Computed values

[rev-vdW-DF2] chd adsorbed on Ru(0001) precovered with 0.6 cymene per nm², 1.59 nm² cell, chd: 1,3-cyclohexadiene, cymene: p-cymene: shortest C–Ru bond length between adsorbate and surface = 2.16 Å, shortest H–Ru bond length between adsorbate and surface = 1.90 Å, maximum C-C bond length within the adsorbate = 1.53 Å, C–H bond distance in the adsorbate = 1.15 Å